According to PBE0@PBE, Al3SbAs2O12 in #5 (in the Al3As2PO12 lattice) has a calculated VBM–CBM gap of 5.82 eV.